At the B2GP-PLYP-D3(BJ)//ωB97X-D3(BJ) level, the gas-phase ion-pair formation e⁻ + Mo(CO)5(NMe3) → Mo(CO)4(NMe3)⁻ + CO⁺ + e⁻ (remark: not checked against measurements) shows a thermochemical threshold energy at 0 K of 14.50 eV. At the ωB97M-V//ωB97X-D3(BJ) level, the gas-phase dissociative ionization e⁻ + MoO2H(iPr-amd) → MoO2(iPr-amd) + H⁺ + 2 e⁻ (iPr-amd: N,N'-diisopropylacetamidinato) (remark: not checked against measurements) shows a thermochemical threshold energy at 0 K of 15.83 eV. According to PBE0-D3(BJ)//ωB97X-D3(BJ), the gas-phase ion-pair formation e⁻ + AsMe2(NHtBu) → AsMe2⁻ + NHtBu⁺ (rearranged) + e⁻ (remark: not checked against measurements) has a thermochemical threshold energy at 0 K of 6.98 eV. At the ωB97M-V//ωB97X-D3(BJ) level, the gas-phase dissociative electron attachment e⁻ + Cu(acac)(py) → Cu(py)⁻ (as loosely held pieces) + acac (acac: acetylacetonato, py: pyridine) (remark: not checked against measurements) shows a thermochemical threshold energy at 0 K of 3.28 eV. At the PBE0-D3(BJ)//ωB97X-D3(BJ) level, the gas-phase dissociative electron attachment e⁻ + PdCl2(cod) → PdCl(cod) + Cl⁻ (cod: 1,5-cyclooctadiene) (remark: not checked against measurements) shows a thermochemical threshold energy at 0 K of -0.60 eV. According to CCSD(T)//ωB97X-D3(BJ), Ta(CH=CH2)Cl4 + e⁻ → TaCl4 + C2H3⁺ + 2e⁻ (gas phase, electron impact) (remark: not checked against measurements) has a thermochemical threshold energy at 0 K of 11.36 eV.